First-principles data

According to DD-r²SCANH with spin-orbit coupling, Ca2ZrO4 (space group Pbam) has an excess of the smallest direct bandgap over the fundamental bandgap at the DD-r2SCANH level of 0.00 eV. At the DD-r²SCANH with spin-orbit coupling level, Ba3Te2O9 (space group R-3c, No. 167) shows an excess of the smallest direct bandgap over the fundamental bandgap at the DD-r2SCANH level of 0.00 eV.